Computed values

According to LDA on r²SCAN+rVV10 geometries, an unsupported (110) slab of rutile TiO$_2$ (space group P42/mnm) containing 4 cation layers (2×1 slab model with a 38 Å² cross section, 4 H$_2$O added to each of its two faces) (remark: not checked against measurements; some molecules are loosely bound and turn easily; sensitive to the arrangement of H) has an absolute value of the vacuum-level discontinuity across the film of 0.01 eV.

At the HSE06-D3(BJ)//r²SCAN+rVV10 with a CCSD(T) cluster correction level, the reaction Cl(g) + H* → HCl(g) (abstraction by a radical) at a surface Ge atom next to Si on Si(001)-2x1:H (lateral cell area of 2.36 nm²) (remark: r2SCAN+rVV10 missed its lab check on barriers; no saddle was found) shows an overall reaction barrier, maximum energy rise from any state to a subsequent state, including product desorption of 0.19 eV.

At the r²SCAN level, the I1 stacking fault on (0001) in Mg (P63/mmc) (remark: not checked against measurements) shows a planar fault energy of 25.6 mJ/m² and an unrelaxed fault energy of 25.0 mJ/m².

At the HISS level, interstitial H in amorphous InGaZnO$_4$ (cooling rate of 3 × 10¹² K/s) (remark: a learned potential made the glass; the activation energy is too high, to judge by measurements) shows a sample-to-sample σ of the long-range E$_m$ referenced to the deepest site, q = +1 of 0.22 eV.